Calculated properties

4H-carborundum (space group P6<sub>3</sub>mc), Ga on the Si site neighboring Mg on the Si site (Ga<sub>Si</sub>–Mg<sub>Si</sub>), 4H polytype, charge 0, spin 3/2, on the hexagonal site of Si and the quasi-cubic site of Si, about Cs symmetry, nucleus: Si with 4 C at 1.86 to 1.88 Å, 3.89 Å from the atom with the most spin, mean of 2 alike by PBEsol on HSE06 geometries (remark: the isotropic part lacks core polarization) => A<sub>iso</sub>(²⁹Si) 5.67 MHz, ²⁹Si dipolar hyperfine coupling T (A∥ = a<sub>iso</sub> + 2T) -0.25 MHz